## Pt2NiCu3 in I4_1/amd, (001) surface, 16.5 Å slab
DFT (r2SCAN) results
work function: 5.26 eV

## Nb3Au2, thin (110)-oriented layer, ~10 Å thick, outermost Nb replaced by Ti
hybrid DFT (HSE06) results
remark: doubtful
work function: 4.27 eV

## TaCu, thin (101)-oriented layer, ~10 Å thick ({221} of the parent cubic lattice), outermost Cu replaced by Al
DFT-PBEsol results
work function: 4.63 eV

## Ni4InSn6 in I-42m, (001) surface, 14.1 Å slab
DFT (r2SCAN) results
work function: 4.57 eV

## Pd3CuGa2 in P4/mmm, (110) surface, 4.4 Å film
hybrid DFT (HSE06) results
remark: doubtful
work function: 4.61 eV

## BaPt2In in P6_3/mmc, (10-10) surface, 12.0 Å slab
r2SCAN+SOC results
work function: 3.50 eV

## IrRh2Al3 in P4/mmm, (110) surface, 8.4 Å slab
DFT-PBEsol results
work function: 5.01 eV

## TaMo3S4Se4 in Pm, sheet, 2 layers
HSE06+D3(BJ) results
remark: doubtful
work function: 5.67 eV

## Nb3WSe8, neutral vacant Se site (site 3 of 4) in a sheet, calculated in a cell of 36 atoms
DFT-PBEsol results
work function: 5.28 eV

## RuIn3 in Pnma, (100) surface, 3.6 Å slab
DFT-PBEsol results
work function: 3.51 eV

## SnSeTe in C2/m, (110) surface, 7.6 Å slab
hybrid DFT (HSE06) results
remark: doubtful: this k-mesh is coarse for a metal
work function: 4.96 eV

## HfTi2Al2 in P4/mbm, (100) surface, 7.4 Å slab
DFT-PBEsol results
work function: 3.95 eV

## TiTaAl in P63/mmc, (10-10) surface, 15.8 Å film
DFT (r2SCAN) results
work function: 3.95 eV

## ZrReSe4, sheet
DFT (r2SCAN) results
work function: 5.46 eV

## TaV5C6 in C2/m, (010) surface, 8.9 Å slab
HSEsol results
work function: 4.55 eV

## TiIr2In in P4/mmm, (110) surface, 6.3 Å slab
r2SCAN+rVV10 results
work function: 4.66 eV

## TiW2NbO8, thin (010)-oriented layer, ~10 Å thick, indexed on the ordered crystal's axes, outermost O replaced by S
DFT-PBEsol results
work function: 4.86 eV

## Hf4MnRh3 in P4/mmm, (110) surface, 6.8 Å film
DFT (r2SCAN) results
remark: doubtful
work function: 4.06 eV

## RhCo3Pt, thin (11-20)-oriented layer, ~8 Å thick, outermost Rh replaced by Cu
DFT-PBEsol results
work function: 4.80 eV

## Zr2Zn3 in Fdd2, (110) surface, 7.7 Å slab
r2SCAN+rVV10 results
work function: 3.36 eV

## CaZnGe in P-62m, (10-10) surface, 6.0 Å slab
hybrid DFT (HSE06) results
work function: 3.08 eV

## Co4CuGa5 in P4/mmm, (110) surface, 6.0 Å slab
hybrid DFT (HSE06) results
remark: doubtful
work function: 4.32 eV

## TaRh2 in I4_1/amd, (101) surface, 7.6 Å slab
EV93 results
work function: 3.75 eV

## Hf5Ru4Co in P4/mmm, (101) surface, 12.5 Å slab
DFT (r2SCAN) results
work function: 3.58 eV